Calculated properties

| Compound | Symmetry | Case | Functional | Remark | Result |
|---|---|---|---|---|---|
| polar orthorhombic Hf0.5Zr0.5O2 (space group Pca2₁) | - | biaxially strained (+1%) (011) film, single Hf16Zr16O64 SQS, coherent polarization reversal through the tetragonal structure | r2SCAN+rVV10 | this method missed its lab check; real films switch at far lower fields | intrinsic coercive field from the maximum slope of the switching path, forward 14.3 MV/cm; theoretical intrinsic coercivity from the steepest slope of the polarization-reversal path, backward 14.0 MV/cm |
| HfO2 on SiO2/Si(001) | - | Si atom (bonded to 4 O at 1.60 to 1.63 Å; 3.9 Å from the defect's centre; 1.7 Å into the amorphous SiO2 from the SiO2/HfO2 interface nearest the channel's upper face) at interstitial O (charge 0; 1.1 Å into the amorphous SiO2 from the Si/SiO2 interface at the channel's upper face) in a stack | PBEsol ΔSCF on HSE06 geometries | atoms' shifts narrowly missed their lab check; one small model of the interface; atoms move off their sites; the frozen core made Si's shifts 12% too large in test molecules; includes this model's interface dipole | Si 2p core-level shift relative to the mean binding energy inside defect-free Si 3.07 eV; initial-state component of the Si 2p binding-energy shift, referenced to the average peak position inside the pristine silicon 1.06 eV; contribution of final-state effects to ΔE_B(Si 2p), measured from the mean E_B inside the Si without the defect 2.01 eV |
| polar o-phase (Pca21) Hf0.5Zr0.5O2 (001) film with 6 layers of metal ions and vacuum on both sides | - | polar axis along [001], Hf and Zr ordered in alternate layers, 1×2 supercell, OH⁻ and H⁺ adsorbed on the positive and negative faces respectively, 3 of each per 53 Å² | PBEsol on r2SCAN+rVV10 geometries | not checked against measurements; includes the effect of the field from its faces' net charge; rough, as the bare film leaves this phase | ΔE_rxn per pair of charges added to the faces (clean-slab reference, H2O consumed, exothermic if negative) -1.466 eV |
| bare MgO(100) | - | surface O atom (bonded to 4 Mg, and to C of the adsorbate; 0.3 Å above the adsorbate-free surface's top heavy atom) beside intact adsorbed hexafluorobutadiene, coverage 0.71 per nm² | r2SCAN+rVV10 | at best metastable, as a reacted form is lower | shortest O–Mg bond 2.15 angstrom; longest O-Mg bond distance 2.36 angstrom; surface–adsorbate O–C bond length 1.35 angstrom |
| the reaction Hf(cyclo[CCHCHCHCH])Cl3* → HfCl3* + cyclo[CCHCHCHCH]* on Si-terminated HfSi(210) (axes b < c < a) | - | - | harmonic transition-state theory on optB88-vdW//rev-vdW-DF2 | the same calculation in rev-vdW-DF2 missed its lab check on barriers; an adsorbate's ring lies on the surface, and has nearly left its metal; the saddle has no imaginary mode on a rigid slab | log10 of the forward rate coefficient in s⁻¹ at 200 °C 9.7; log10 of the forward rate coefficient in s⁻¹ at 300 °C 10.3; log10 of the forward rate coefficient in s⁻¹ at 400 °C 10.6 |
| gaseous GaH3(AsH3) | - | name: (arsine)trihydridogallium | binary-encounter-Bethe (BEB) theory on G0W0 levels//ωB97X-D3(BJ) | not checked against measurements | position of the maximum in the electron ionisation cross-section 64 eV |
| clean GaN(10-10) | - | ordered monolayer of the carboxylic acid C12H25NO2 (R-COOH → RCOO* + H*, R = 11-aminoundecyl, H* on a surface anion), Γ = 3.04 molecules nm⁻², 1/cell | optB88-vdW on rev-vdW-DF2 geometries | not checked against measurements | reaction energy per molecule relative to the uncoated surface and gas-phase molecules (negative = favorable) -4.82 eV |
| In-Ga-Zn oxide (amorphous, 4:1:1 metal atomic ratio) | - | 102 O atoms, quenched structure 7, no defects | r2SCAN with semicore states | such values missed their lab check; a learned potential made the glass | ¹⁷O C_Q magnitude averaged over all sites 3.57 MHz; mean absolute value of C_Q (e²qQ/h) for ¹⁷O at the 45 sites bound to 3 metal centres 4.75 MHz; mean absolute value of C_Q (e²qQ/h) for ¹⁷O at the 57 sites bound to 4 metal centres 2.64 MHz |
| TaB2 | P6/mmm | titanium atom occupying a tantalum lattice site | r2SCAN | not checked against measurements; the ideal crystal is unstable in this method | heat of solution of titanium (references: bulk Ti and bulk Ta) -1.68 eV |
| hexagonal BN | - | oxygen atom occupying a nitrogen lattice site paired with an oxygen atom occupying a nitrogen lattice site, at the measured lattice, charge -1, spin 1/2, about C1 symmetry, nucleus: O with 2 B at 1.37 Å, part of the defect, 2.56 Å from the atom with the most spin | PBEsol on HSE06 geometries | - | ¹⁷O Fermi contact term -2.94 MHz; electron–nuclear dipolar coupling constant T for ¹⁷O (A∥ = A_iso + 2T) -0.62 MHz; spin-up minus spin-down electron count in the atom's Voronoi cell 0.007 electrons |
| a-Ga2O3 | - | O atom (bonded to 3 Ga; 2.92 Å from the defect) at interstitial H (charge -1; as a hydroxyl; nearest metals Ga at 2.4 Å, Ga at 2.6 Å, Ga at 2.8 Å, Ga at 2.8 Å and Ga at 2.9 Å) | LAK on r2SCAN geometries | such values missed their lab check; a learned potential made the glass; metals trap two of the electrons | C_Q(¹⁷O) 4.48 MHz |
| amorphous Ga-Zn-O with Ga:Zn = 5:1 | - | Ga atom (bonded to 4 O at 1.83 to 1.89 Å), quenched structure 5, no defects | r2SCAN with semicore states | such values missed their lab check; a learned potential made the glass | ⁷¹Ga NMR quadrupolar coupling parameter C_Q 11.4 MHz |
| HCOOH adsorbed on the Mo(110) surface precovered with 3.6 × 10^14 PF3/cm² | - | slab area 1.12 × 10⁻¹⁴ cm² per cell | RPBE//rev-vdW-DF2 | the same calculation in rev-vdW-DF2 missed its lab check on clean surfaces | E_ads (negative if bound) -0.67 eV; change in adsorption energy relative to the clean surface (positive = weaker binding) 0.00 eV |
| the reaction AlHI2* → AlI2* + H* on Al-terminated NiAl(100) | - | - | harmonic transition-state theory on optB88-vdW//rev-vdW-DF2 | the same calculation in rev-vdW-DF2 missed its lab check on barriers; an adsorbate has partly split | log10(k_rev/s⁻¹) at 300 °C, per site at unit coverages 8.2 |
| AlN | - | yttrium atom occupying an aluminum lattice site paired with a vacant nitrogen site, charge 0, spin 1/2, about Cs symmetry, nucleus: N with 3 Al at 1.86 to 1.87 Å and 1 Y at 2.26 Å, 2.26 Å from the atom with the most spin | PBEsol on HSE06 geometries | - | ¹⁴N Fermi contact hyperfine constant -0.73 MHz; ¹⁴N dipolar HFCC A_dip (A∥ = A_iso + 2A_dip) 0.91 MHz; ¹⁴N NQCC -0.74 MHz; spin-up minus spin-down electron count in the atom's Voronoi cell 0.024 electrons |
| amorphous In-Zn-O with In:Zn = 1:5 | - | Zn atom (bonded to 4 O; 2.66 Å from the defect) at interstitial H (charge +1; as a hydroxyl; nearest metals Zn at 2.2 Å, Zn at 2.3 Å, Zn at 2.4 Å, Zn at 2.5 Å and Zn at 2.6 Å) | r2SCAN | such values missed their lab check; a learned potential made the glass; the sign means little, as η is near 1 | electric quadrupole interaction constant C_Q(⁶⁷Zn) 19.7 MHz; asymmetry η_Q of the quadrupole coupling tensor 1 |
| manganese-doped SiGe (F-43m) with a dopant concentration of 7.3×10²⁰ atoms/cm³ (3.12% of the silicon replaced) | - | chemically ordered alloy, periodic neutral impurities, r2SCAN lattice of the undoped host, spin-orbit coupling neglected | HSE06 on r2SCAN geometries | not checked against measurements | conduction electron group velocity as a fraction of the undoped band's at the filling level for one electron per dopant atom, corrected for folding by the dopant superlattice 0.98; spectral weight of the unfolded conduction band at the level corresponding to one electron per dopant 92 %; Mn contribution to the conduction band at the energy reached by filling it with one electron per dopant 3.5 %; projected weight of the undoped conduction band on the atom to be replaced, at the level one electron per dopant would reach 1.5 % |
| Na/Nb co-doped CaTiO3 perovskite (4 Na replacing Ca and 4 Nb replacing Ti per 8 f.u.) | - | single stress-free SQS, space group P1, pseudocubic axes a ≤ b ≤ c, single-domain response at 0 K and constant strain | LDA | the same calculation in r2SCAN+rVV10 missed its lab check; the perovskite cell's tilts and polarity may come from its cation order; the cell is polar, so this may be a frozen ferroelectric's response; r2SCAN+rVV10 overestimates undoped CaTiO3's permittivity | mean static dielectric constant ε_0 135; total (electronic + ionic) dielectric constant along a 159; total (electronic + ionic) dielectric constant along b 154; static permittivity parallel to the c axis 92.7 |
| gas-phase formation of NbH3Cl2 and AlH2Cl from NbH2Cl3 and AlH3 via ligand exchange | - | - | CCSD(T)//ωB97X-D3(BJ) | not checked against measurements | enthalpy of reaction at 298 K -36.6 kJ/mol |
| W–O bond-breaking step in the wet etching of WO3 (modeled by the WO2(OH)-OWO2OH cluster) by aqueous HO2⁻ with retention of the etchant's O–O bond | - | explicit solvation by 3 extra H2O, etchant conc. 1 M, alternate mechanism to the lowest found, via initial addition of the new ligand to the metal | ωB97M-V/C-PCM//B3LYP-D4 | this method missed its lab check; the metal has fewer neighbors than in many solids, so may react far more easily than its film; the metal may hold too few waters; ωB97M-V's barriers on metals are below measured ones; forms with a further bridge, which can be much lower, were left out | activation free energy at 25 °C (largest rise from the reactants or any earlier minimum) 55.0 kJ/mol |
| the aqueous conversion of [Co(C2H3O2)2(H2O)4]⁺ (octahedral, singlet, ligand bound by 2 carboxyl O) to [Co(C2H3O2)2(H2O)3]⁺ (octahedral, singlet, ligand bound by 3 carboxyl O) | - | balanced by liquid water; ligand, in any protonation state: acetate | r2SCAN-D4/SMD//B3LYP-D4 with no outer waters | not checked against measurements | ΔG° at 25 °C 7.2 kJ/mol |
| cubic Y2O3 | Ia-3 | Hf on Y's site next to N on O's site, charge -1, spin 1/2, on the Y site with 6 O at a mean 2.28 Å, about C1 symmetry, nucleus: Y with 6 O at 2.25 to 2.38 Å, 3.8 Å from the atom with the most spin | r2SCAN on HSE06 geometries | hardly checked against measurements for such a metal; the orbital term is left out, and may be large; the isotropic part lacks core polarization | isotropic part of the ⁸⁹Y hyperfine tensor -19.2 MHz; Y-89 axial HFCC b (A∥ = a_iso + 2b) -2.73 MHz |
| TiN(100) with each replaced N exchanged for 3 F, 1.4 per nm², starting from the bare surface | - | recoil ejection of F from the surface, F atom 2.01 Å below the topmost atom, with 5 F-Ti bonds to the surface, 9.946 eV recoil along the outward surface normal, 0.71 nm² cell, 0 K, single trajectory | r2SCAN molecular dynamics | - | upward displacement of the F atom at 50.36 fs 3.57 angstrom; upward displacement of the F atom at 60.09 fs 4.01 angstrom; upward displacement of the F atom at 72.62 fs 4.55 angstrom |
| zinc-blende AlAs | F-43m | C on As's site, charge -1, Td symmetry, local vibrational mode: the highest of 4, 3-fold degenerate | HSE06 at r2SCAN's lattice | - | harmonic vibrational frequency (64-site supercell, single k-point) 609 cm^-1 |
| NO adsorbed on Ti5Si3(0001) exposing both Si and Ti atoms | - | - | optB88-vdW//rev-vdW-DF2 | the same calculation in rev-vdW-DF2 missed its lab check on binding energies; the program warned about an electronic state | G_ads (harmonic), 10 Pa, 200 °C -3.43 eV; G_ads (harmonic), 10 Pa, 300 °C -3.18 eV; G_ads (harmonic), 10 Pa, 400 °C -2.92 eV |
| reaction Pt(CH3)3Cp(g) + 23 H2O2(g) → Pt(s) + 8 CO2(g) + 30 H2O(g) | - | - | optB88-vdW//rev-vdW-DF2 | this method missed its lab check, putting depositions too far uphill | E_elec(products) − E_elec(reactants) -72.42 eV; reaction free energy at 200 °C with each gas at 1 bar -81.62 eV; reaction free energy at 300 °C with each gas at 1 bar -83.45 eV; reaction free energy at 400 °C with each gas at 1 bar -85.23 eV |
| rhombohedral perovskite AlLaO3 | - | calcium atom occupying a lanthanum lattice site, most stable configuration of each charge state | HSE06 | rough, as the host's stress is far from linear; not checked against measurements | rate of change with pressure of E_T − E_V for the (+1/0) level -3 meV/GPa; d[E_C − ε(+1/0)]/dP -6 meV/GPa |
| aqueous cleavage of the Si-O bond of Si(OH)3-OC2H5 (a cluster model of deposited SiO2) by H3PO4 | - | with 3 extra explicit water molecules and 1 M etchant, via an associative route | LC-ωPBE-D3(BJ)/SMD//B3LYP-D4 | this method missed its lab check | ΔG_RC relative to isolated reactants (T = 25 °C) 9.0 kJ/mol; Gibbs free energy difference ΔG at 25 °C of transition state 1 (Si-O formation accompanied by H transfer) with respect to the sum of the isolated reactants 59.3 kJ/mol; ΔG(INT) vs. separated reactants (adduct, 25 °C) 52.2 kJ/mol; free energy of the second transition state (Si–O bond breaking) relative to the isolated reactants at 25 °C 58.9 kJ/mol; Gibbs free energy of the product complex relative to the separated reactants at 25 °C 10.7 kJ/mol |
| baddeleyite-type HfO2 | - | niobium atom occupying a hafnium lattice site paired with an interstitial nitrogen atom, charge +1, spin 1/2, about C1 symmetry, nucleus: O with 2 Hf at 2.06 Å and 1 Nb at 2.10 Å, 2.6 Å from the atom with the most spin | HSE06 | this charge is never the stable one | oxygen-17 hyperfine interaction tensor eigenvalue closest to zero -2.91 MHz; ¹⁷O HFC principal value A_ii (second largest in magnitude) -3.10 MHz; oxygen-17 hyperfine interaction tensor eigenvalue farthest from zero -17.0 MHz; core-polarization contribution to the ¹⁷O isotropic hyperfine coupling constant 3.59 MHz |
| shorted HfO2-based FeCAP (Pca21 phase, (001) orientation) with CoSi2(001) electrodes terminated by cobalt | - | 8 cation planes thick, fluorite-type CoSi2 strained to fit the film, abrupt single-domain model, polarization counted from cubic fluorite, polarized from bottom to top, with one O moved from the film's outermost layer into the electrode at the bottom interface, one per 52 Å², neutral cell | LDA on r2SCAN+rVV10 geometries | the same calculation in r2SCAN+rVV10 missed its lab check; the electrode is strained by up to 5.6% | E(O moved into electrode) − E(O on its original site) 2.54 eV |
| amorphous In-Ga-Zn oxide (In:Ga:Zn = 2:3:1) | - | O atom (bonded to 1 Ga and 1 Zn; to 2 Ga and 1 Zn without the defect; 1.50 Å from the defect) at interstitial H (charge -1; as a hydroxyl; nearest metals In at 2.3 Å, Ga at 2.5 Å, Ga at 2.6 Å, Ga at 2.7 Å and Zn at 3.0 Å) | LAK on r2SCAN geometries | such values missed their lab check; a learned potential made the glass; metals trap two of the electrons, and in HSE06 such forms are almost never as stable as charge +1; includes a lasting rearrangement of the glass; the sign means little, as η is near 1 | C_Q(¹⁷O) -2.95 MHz |
| Ir | Fm-3m | In solute atom at the (111) surface, unreconstructed vicinal (332) surface, close-packed B-type steps (triangular microfacet), terrace width 12.5 Å, In adatom in an fcc hollow site on the terrace, one per 8.1 Å of step length | PBEsol | - | height relative to the unrelaxed terrace 2.24 angstrom; shortest indium-iridium distance 2.78 angstrom |